Crystal	Symmetry	Method	Density [g/cm³]	Energy above competing phases [meV/atom]	Cohesive energy [eV/atom]	States at Fermi level [per eV per atom]
TaPd10Cu4	C2/m	DFT (r2SCAN)	11.64	105	4.44	0.74